TiSi2O6 (amorphous), one Cl2 molecule, deepest energy well in a single cell, centered 2.98 Å from the closest atom of the undisturbed matrix, with a closest contact of 3.22 Å between Cl and O by rev-vdW-DF2 on r2SCAN+rVV10 geometries (remark: not checked against measurements; a learned potential made the glass; bonds of the glass change; for the intact gas, which may also react with the glass) => solution energy (relative to the free gas, negative if bound) -0.47 eV
isolated Ti adatom on strained Cu(110) (in-plane ε_xx = ε_yy = −3%) by RPBE (remark: the same calculation in r2SCAN+rVV10 missed its lab check on metal adatoms; the adatom is metastable, as it's lower once it enters or rearranges the surface) => ΔE_ads from the free atom (negative = exothermic) -3.592 eV
breakdown of surface-bound CH3 to adsorbed CH2 and one H adatom on iridium (211) precovered with 8.2 × 10¹⁴ CH3/cm², lateral cell area: 1.09 nm² by harmonic transition-state theory on optB88-vdW//rev-vdW-DF2 (remark: the same calculation in rev-vdW-DF2 missed its lab check on clean surfaces' barriers; the layer rearranges into a higher form than its reference, and a lower one may exist; the barrier may be too high, as the path starts above the reactants' lowest state) => log₁₀(k_−1/s⁻¹), reverse step, per site with θ = 1 for each reacting adsorbate, T = 300 °C 7.6
inward migration of O at the Mo3Si(110) surface with Si termination, θ_O = 10.3 nm⁻² (7 atoms/cell), least-bound adatom, IS: lowest on-surface minimum, FS: lowest subsurface minimum at depth ≤ 2.15 Å, rest of the adlayer still adsorbed by r2SCAN+rVV10 on rescaled rev-vdW-DF2 geometries (remark: not checked against measurements) => overall ΔE‡ (no ZPE correction) 2.29 eV